Sn5S4Se (Immm) was studied in DFT-PBE, where its atomic volume equals 25.6 Å^3/atom.